First-principles data

r2SCAN on HSE06 geometries run on 4H-SiC [P6_3mc], Mg–Sc defect pair (Mg_Si–Sc_Si), 4H polytype, charge -1, spin 1, on the hexagonal site of Si and the quasi-cubic site of Si, about C1 symmetry, nucleus: C with 2 Si at 1.80 to 1.81 Å, 1 Mg at 2.09 Å and 1 Sc at 2.10 Å, with the most spin (remark: the ground state is unsure; in a test radical the isotropic part was over 25% off the all-electron value) finished: isotropic ¹³C hyperfine coupling constant = 43.9 MHz, ¹³C anisotropic hyperfine parameter b (A∥ = a + 2b) = 27.2 MHz
HSE06 run on cubic C [Fd-3m], substitutional Au dopant (Au_C), charge +1, spin 1, about C3v symmetry, nucleus: C with 3 C at 1.50 Å and 1 Au at 1.90 Å, 1.9 Å from the atom with the most spin finished: isotropic ¹³C hyperfine coupling constant = -3.67 MHz, ¹³C anisotropic hyperfine parameter b (A∥ = a + 2b) = -1.63 MHz, net unpaired spin inside the atomic Voronoi polyhedron = -0.010 electrons, spin-up minus spin-down s occupation in the atom's PAW sphere = -0.001 electrons, Np↑ − Np↓ in the atom's PAW sphere = -0.013 electrons